Simulation summary

niobium selenide NbSe5 in C2/m; rev-vdW-DF2; formation energy per atom: -0.4 eV atom⁻¹